First-principles data

When a Si dangling bond (backed by three Si, a centre of the Pb family) near the interface of SiO2 on Si(001) (model 3) (0.9 Å into the Si from interface 1, total charge 0, reaction: Si-H + HCl → Si-Cl + H2) is calculated with r2SCAN+rVV10 (remark: one path at one site in one model; not checked against measurements), the forward barrier is 0.87 eV, the reverse barrier is 1.68 eV and the reaction energy (final less initial state) is -0.81 eV.
When As_2O≡Ga• near Al2O3 on cation-terminated In0.5Ga0.5As(001) (0.5 Å into the In0.5Ga0.5As from interface 1, the upper cation-terminated (001) face of In0.5Ga0.5As against Al2O3, total charge 0, reaction: Ga-H → H in one of that atom's back bonds) is calculated with DFT-r2SCAN (remark: one path at one site in one model; the bonds that change differ from those named; not checked against measurements), the forward barrier is 1.33 eV, the reverse barrier is 0.05 eV and the reaction energy (final less initial state) is 1.29 eV.
When a regular Si-N bond near the interface of nitrided SiO2 on the polar faces of 4H-SiC (1.6 Å into the amorphous SiO2 from interface 1, the Si face, (0001), of 4H-SiC against nitrided SiO2, total charge 0, reaction: Si-N + H2O → Si-OH + H-N) is calculated with DFT-HSE06 (remark: one path at one site in one model; may include a change elsewhere in the stack; not checked against measurements), the forward barrier is 1.32 eV, the reverse barrier is 0.96 eV and the reaction energy (final less initial state) is 0.36 eV.